First-principles data

A surface Co atom (bonded to 7 Si, and to C of the adsorbate; 0.4 Å below the adsorbate-free surface's top heavy atom) beside reacted CF3 (split into CF2 (on Co and Si) and F (on Si)) on adsorbate-free (111) surface of CoSi2 with Si/Co/Si as its top three atomic layers (at a coverage of 0.91/nm²) was studied in RPBE ΔSCF on r²SCAN+rVV10 geometries (remark: its lab check passed, but had no case like this; other products may be lower), where its E_B(Co 2p3/2) − E_B(substrate Co 2p3/2) equals -0.04 eV.

Within DFT (r2SCAN), an O atom (of a hydroxyl; neighbours Ga at 1.92 Å (which has 4 O), Ga at 2.06 Å (5 O); H at 0.981 Å; 0.98 Å from the defect) at interstitial H (charge -1; as a hydroxyl; nearest metals Ga at 2.4 Å, Ga at 2.5 Å, Ga at 2.5 Å, Ga at 2.6 Å and Ga at 2.9 Å) in non-crystalline Ga2O3 (remark: not checked against measurements; a learned potential made the glass; metals trap two of the electrons, and in HSE06 such forms are almost never as stable as charge +1; without the cell's charged background, about 0.2 eV higher per unit of positive charge; with the core hole its sign may differ) is found to have an O 1s binding energy shift in the initial-state approximation, relative to the O mean in the pristine film of 0.75 eV and an initial-state O 1s core-level binding energy shift relative to the same atom in the defect-free structure of 0.43 eV.